Computed values

Formula & Space group & Theory & Result \\
\hline
Ba$_2$IrSe$_6$Ta & R$\bar{3}$, #148 & r2SCAN+rVV10 & net magnetization 0.0 μ_B/atom \\
EuGa$_2$Ni & Cmcm, #63 & r2SCAN+U, with Eu²⁺ and U = 5 eV & r2SCAN+U energy of the lowest unoccupied 4f state 8.8 eV; energy position of the topmost occupied 4f state from r²SCAN+U -1.4 eV \\
AsCaRb & P4/nmm, #129 & r2SCAN+rVV10 & calculated density 3.23 g/cm³; decomposition energy (negative if stable) -90 meV per atom; atomisation energy per atom 3.08 eV per atom \\
VOF2 & Cc & r2SCAN & formation energy from the elements -3.0 eV per atom \\